Q: What does rev-vdW-DF2 give for solid Ga(PMe3)H3 (molecular solid crystallizing in P21/m, primitive cell containing 2 formula units)?
A: The volumetric mass density is 1.431 g/cm³, the unit cell dimension along the unique axis is 9.152 Å and the lowest Γ-point optical phonon wavenumber is 42 1/cm.

Task: estimate the HSE06+D3(BJ)//r2SCAN+rVV10 result for an isolated Ta adatom on H-covered Si(111) (H bound 1:1 to the top-layer Si atoms) (including reactive configurations with the surface) (remark: the same calculation in r2SCAN+rVV10 missed its lab check; it reacts with the surface, and a lower structure may well be missing).
Answer: adatom adsorption energy vs. free atom, sign chosen so that positive means bound 4.65 eV

Task: estimate the HSE06 on r2SCAN+rVV10 geometries result for cation–anion co-doped tetragonal HfO$_2$ (P42/nmc) with La on 6.25% of cation sites and F on 3.12% of anion sites (relaxed lattice parameters and positions (zero stress), one Hf$_{30}$La$_2$O$_{62}$F$_2$ SQS, no configurational averaging) (remark: not checked against measurements).
Answer: highest occupied energy level vs. that of the polar Pca2_1 polymorph, aligned on the anions -0.16 eV and ΔE$_C$ relative to the polar Pca21 phase (aligned at the anions) 0.07 eV

Q: What does r²SCAN give for an O atom (bonded to 1 In and 3 Zn at 1.90 to 2.23 Å) in amorphous In-Zn oxide (In:Zn = 1:5) (defect-free, quenched sample 1) (remark: such values missed their lab check; a learned potential made the glass)?
A: The ¹⁷O C_Q is -2.45 MHz and the electric field gradient asymmetry parameter is 0.15.

Task: estimate the r²SCAN result for the fcc Cu(111) / 4 atomic planes of rock-salt TaC(001) / fcc Cu(111) junction (listed from the bottom up, matched at 9:5:9 surface cells, strained by up to 1.3%, each crystal's close-packed rows turned from the last one's by 16° then 16°, the two leads aligned) (remark: an idealized interface).
Answer: bottom Cu net Bader charge per unit interface area -0.6 e/nm², net sheet charge density of the TaC (Bader partitioning) 1.2 e/nm² and electrons lost per unit area by the upper Cu (Bader analysis, negative if gained) -0.6 e/nm²

Task: estimate the r2SCAN (VASP) result for Ga on Si's site at the quadruple Shockley stacking fault (4,4) on (0001) in SiC [P63mc] (4H polytype, Zhdanov numbers counted towards the Si face, charge -1).
Answer: Q$_{Bader}$(Ga), site nearest the fault plane 1.3 e, closest gallium–carbon contact at the position nearest the plane of the fault 1.995 Å, off-site shift Δr(Ga) at the site closest to the fault 0.00 Å, Bader charge of Ga far from the fault 1.3 e, distance from Ga to its nearest C neighbor in the bulk-like region far from the fault 1.995 Å and Ga off-site displacement (far from the fault plane) 0.00 Å

Task: estimate the PBE0-D3(BJ)//ωB97X-D3(BJ) result for the gas-phase dissociative ionization e⁻ + In(PH3) → In⁺ + PH3 + 2 e⁻ (remark: not checked against measurements).
Answer: thermodynamic energy threshold E$_{thr}$ at 0 K 5.99 eV

Q: What does r2SCAN+rVV10 give for CF$_4$ adsorption on fluorinated monoclinic HfO$_2$(001), bridging F coverage 7.6 nm⁻² (undissociated, 0.95 molecules/nm²) (remark: one of several forms of this termination; the surface is metastable, as it has a lower form)?
A: The net charge of the adsorbed species by Bader partitioning is 0.00 e and the adsorbate-induced shift of the vacuum level is -0.35 eV.

Task: estimate the DD-r2SCAN result for N-site Se (SeN) in beta-Si$_3$N$_4$ (on N bonded to 3 Si at 1.73 Å on average, magnetization 0 μB per cell at charge +1 and 1 μB per cell at charge 0, not the lowest-energy form at charge +1) (remark: one charge is never the lowest (negative U)).
Answer: ε(+/0) − E$_v$ 4.47 eV and E$_c$ − ε(+/0) 2.48 eV

Task: estimate the ωB97M-V/SMD//B3LYP-D4 result for the aqueous Ge(OH)F$_2$-OGe(OH)$_3$ + F⁻ reaction (Ge–O cleavage, GeO$_2$ cluster model) (plus 3 explicit H2O, etchant conc. 1 M, proceeding associatively) (remark: this method missed its lab check).
Answer: E$_{el}$(reactant complex) − E$_{el}$(separated reactants) -81.6 kJ mol⁻¹, ΔE$_{elec}$ of TS1 (Ge-F formation) vs. separated reactants -73.6 kJ mol⁻¹, electronic energy of INT1 (adduct) relative to the isolated reactants -133.8 kJ mol⁻¹, electronic energy of transition state 2, where the germanium–oxygen bond forms, relative to infinitely separated reactants -114.7 kJ mol⁻¹, electronic energy of the second intermediate (adduct) relative to the isolated reactants -135.1 kJ mol⁻¹ and ΔE‡ of TS3 for 3 H transfers, measured from the separated reactants -97.2 kJ mol⁻¹

Q: What does r2SCAN+rVV10 give for the reaction Hf(NMe2)4 → Hf(NMe2)3* + NMe2* (Hf(NMe2)4 = tetrakis(dimethylamido)hafnium) at a full inhibitor layer of benzotriazole (bound by benzotriazole → C6H4N3* + ½ H2; 4.7 per nm²) on clean Cu(111) (1.48 nm² surface unit cell) (remark: not checked against measurements; a surface atom is drawn up, over an unknown barrier; from a constrained structure, not a true saddle)?
A: The apparent activation energy relative to the separated reactants is 3.07 eV and the energy barrier with respect to the adsorbed state is 3.76 eV.

Task: estimate the r2SCAN+rVV10//rev-vdW-DF2 result for the reaction SiHI2* → SiI2* + H* on Si-terminated hexagonal MoSi2(10-11) (remark: the same calculation in rev-vdW-DF2 missed its lab check; the surface itself rearranges; an adsorbate has partly split; the saddle has no imaginary mode on a rigid slab; the barrier may be too low, as DFT didn't follow the whole path).
Answer: forward barrier E$_a$,fwd, referenced to the adsorbed reactant 0.27 eV